DFT (r2SCAN) run on BaCu2O2 [I41/amd] finished: calculated density = 5.98 g/cm^3, signed distance to the hull of all other phases (positive above) = -4 meV/atom, E_coh per atom = 4.60 eV atom⁻¹
DFT (r2SCAN) run on orthorhombic BaSrAuSi3 [Fmmm] finished: calculated density = 5.61 g/cm^3, signed distance to the hull of all other phases (positive above) = 6 meV/atom, E_coh per atom = 4.21 eV atom⁻¹, density of states at the Fermi level = 0.13 per eV per atom
RPBE run on tetragonal Li2ZnSnS4 (100) [I-4] finished: RPBE-calculated hydrogen adsorption energy ΔE_H* = 0.38 eV
DFT (r2SCAN) run on CaSc2S4 [Pnma] finished: net spin moment = 0.00 μB/atom
hybrid DFT (HSE06) run on tetragonal KLiO [P4/nmm] finished: calculated Eg^dir = 5.10 eV
DFT (r2SCAN) run on orthorhombic Al2GeO5 [Pnnm], interstitial Se atom finished: binding energy Eb of one inserted Se atom = -3.15 eV, change in cell volume induced by one extra selenium atom = 4.0 Å3, ΔM_tot of the cell on adding one Se atom = 2 μ_B
r²SCAN+rVV10 run on monoclinic Cu2HgSiTe3Se [Cm] finished: mean atomic volume = 26.2 Å³ per atom
DFT (r2SCAN) run on hexagonal PaSc3 [P-6m2] finished: shear elastic modulus = 40 GPa, elastic modulus (E) = 99 GPa